Formula & Space group & Case & measured & Method & Remark & ΔH$_f$ [eV per atom] \\
\hline
BaCdCu4O6 & C2/m & - & - & SCAN & doubtful: it includes the strain energy of another functional's geometry & -1.14 \\
Co$_5$Ge$_4$HfPd & Amm2 & - & - & WC & doubtful: it includes the strain energy of another functional's geometry & -0.32 \\
YLuO3 & Pnma & - & - & r2SCAN meta-GGA & doubtful: it includes the strain energy of another functional's geometry & -3.84 \\
Ru2Co2NiSi10 & C2/m & - & - & r2SCAN meta-GGA & - & -0.38 \\
Cd$_8$PbSe$_2$SnTe$_8$ & Cmmm & - & - & r²SCAN-L & doubtful: it includes the strain energy of another functional's geometry & -0.41 \\
KIO3 & Pmn21 & - & KIO3 (P1): formation enthalpy = -501.4 kJ/mol (298 K) & SevenNet-0 (machine-learned potential) & - & -1.03 \\
Ag5Zn2Ga4 & C2/m & - & - & r2SCAN meta-GGA & - & 0.03 \\
Ti2VSi6 & C222 & - & - & SevenNet-0 (machine-learned potential) & - & -0.56 \\
Ag$_6$CaSr & Pmm2 & - & - & DFT (PBEsol) & - & -0.17 \\
Pb$_2$SSe$_3$Ta$_2$ & Cm & - & - & MACE-MPA-0 (machine-learned potential) & - & -0.71 \\
Rb$_2$Se$_2$Te & Cmc2$_1$ & - & - & HSE06 hybrid DFT & - & -0.91 \\
Cu2AgInTiSe4 & P-42m & - & - & rMS-RPBEl & - & -0.40 \\
C$_4$HfNZr$_4$ & I4/mmm & - & - & optB88-vdW & doubtful: it includes the strain energy of another functional's geometry & -1.28 \\
F$_5$K$_2$MoO & I4mm & - & - & DFT (PBEsol) & - & -2.64 \\
La2PtSn2 & C2/m & - & - & PET-OMAD-S (machine-learned potential) & - & -1.02 \\
Ca$_2$GaIr$_2$ & Immm & - & - & r2SCAN meta-GGA & - & -0.65 \\
SiSn & Fmmm & - & - & SevenNet-0 (machine-learned potential) & - & 0.22 \\
GaIn$_2$Zr$_5$ & I4/mcm & - & - & DFT (PBEsol) & - & -0.43 \\
ZrMnZn4 & F-43m & - & - & HSE06 hybrid DFT & doubtful: it includes the strain energy of another functional's geometry & -0.05 \\
AgIn$_5$Y & P4/mmm & - & - & r2SCAN meta-GGA & - & -0.29 \\
PbSn4STe4 & I4/mmm & - & - & r2SCAN meta-GGA & - & -0.32 \\
GaHf$_2$N & R$\bar{3}$m & - & - & BLYP & doubtful: it includes the strain energy of another functional's geometry & -1.07 \\
AlGaO3 & P61 & - & - & r2SCAN meta-GGA & - & -2.62 \\
wurtsalt N$_2$ZnZr & - & - & - & SCAN+rVV10 & doubtful: it includes the strain energy of another functional's geometry & -1.19 \\
SnSiO4 & Pc & - & - & r2SCAN meta-GGA & - & -2.24 \\
Pt$_2$SSe$_3$ & C2/m & - & - & rev-vdW-DF2 & - & -0.40 \\
BiC$_2$InNb$_4$ & P$\bar{6}$m2 & - & - & DFT-LDA & doubtful: it includes the strain energy of another functional's geometry & -0.40 \\
Al$_2$Co$_3$Ga$_2$Ir & Pmmm & - & - & r2SCAN meta-GGA & - & -0.44 \\
Nb$_3$Ru$_{12}$Ta & Im$\bar{3}$m & - & - & optB88-vdW & doubtful: it includes the strain energy of another functional's geometry & -0.15 \\
BaGa2Te4 & Cccm & - & - & MACE-MPA-0 (machine-learned potential) & - & -0.83 \\
Cu$_2$S$_3$Zr & P2$_1$/m & atomically thin sheet, 1L nanosheet & - & rVV10 & - & -0.81 \\
In$_2$O$_4$Sr & Fd$\bar{3}$m & - & - & r²SCAN+D3(BJ)-ATM & - & -2.22 \\